First-principles data

rev-vdW-DF2 gives the reaction Cu(hfac)(vtms)* → Cu(hfac)* + vtms* on Al/Cu-terminated θ-CuAl2(101) (hfac: hexafluoroacetylacetonate, vtms: vinyltrimethylsilane, SiC5H12) a copper-carbon distance in the activated complex (bond being broken) of 2.54 Å, an imaginary frequency of the transition state (magnitude, rigid slab) of 41 cm^-1, a net Bader charge of the adsorbate at the transition state of -1.81 e and a ΔE_ZPE‡ for the forward reaction of -0.01 eV.